NiSi (MnP prototype), (110) twin boundary, O interstitial, solute concentration at the boundary of 1 atom/0.68 nm² / DFT-PBEsol (remark: not checked against measurements) / segregation energy from its most stable form, which pushes one Ni off its site into an interstice, in bulk NiSi (negative if bound) (most stable site) -0.69 eV